Formula  Case  Theory  Remark  Segregation energy from the sixth atomic layer to the fourth atomic layer (negative if favourable) [eV]
Ga-adatom-stabilized clean GaN(0001)-(2×2) surface  neutral P atom on N's site, slab model with a 1.05 nm² lateral cell  r2SCAN+rVV10  this method missed its lab check; includes a rearrangement of the surface  -0.44